DFT results

Formula; Symmetry; Case; Theory; 4th shortest Mg–O interatomic distance [Å]; Mg–O stretching force constant for the 4th nearest O atom [eV/Å²]; 5th shortest Mg–O interatomic distance [Å]; Mg–O stretching force constant for the 5th nearest O atom [eV/Å²]; 6th shortest Mg–O interatomic distance [Å]; Mg–O stretching force constant for the 6th nearest O atom [eV/Å²]
monoclinic HfO2; P21/c; Mg on Hf's site, charge -2; r2SCAN meta-GGA; 2.18; -0.2; 2.24; -0.9; 2.26; -0.9